Simulation summary

NbTaAs2O10 [Amm2] | HSE06 (remark: doubtful) | mean electron mass 2.17 electron masses
HfTeCl2 [R3m] | LDA+SOC | mean electron mass 0.55 electron masses
SnGeSSe3 [Pm] | r2SCAN+D3(BJ) (remark: doubtful: the gap is so narrow that the bands may be inverted) | mean electron mass 0.32 electron masses
CdCaF4 [I4_1/amd] | WC | mean electron mass 0.52 electron masses
Cd2ZnMgTe4 [Pm] | LDA+U | mean electron mass 0.09 electron masses
Pb3SnF4Br4 [Cm] | rVV10 | mean electron mass 0.35 electron masses
Cu3TaSe3Te [R3m] | PBEsol | mean electron mass 1.04 electron masses
TiCu2BaO3Se [P1] | r2SCAN+D3(BJ)-ATM | mean electron mass 1.79 electron masses
TaScCa2O6 [R-3] | PBEsol | mean electron mass 0.80 electron masses
GaAgGeS4 [I-4] | PBEsol | mean electron mass 0.26 electron masses
NaRaSF [P4/nmm] | MS-PBEl | mean electron mass 0.32 electron masses
HfMgF6 [C2/m] | rev-vdW-DF2 | mean electron mass 0.58 electron masses
Cs2TiIBr4Cl [I4mm] | r2SCAN+D3(BJ)-ATM (remark: doubtful) | mean electron mass 2.46 electron masses
MgZn3STe3 [Pmm2] | GLLB-SC | mean electron mass 0.16 electron masses
Au3Rb2KCs3I3 [Cm] | r2SCAN (remark: doubtful) | mean electron mass 0.57 electron masses
BiCa4Se2I [I4/mmm] | LDA | mean electron mass 0.26 electron masses